optB88-vdW gives zinc-blende SiGe (F-43m) (remark: doubtful: it includes the strain energy of another functional's geometry) an energy relative to the Pmma ordering of 10.73 meV/atom.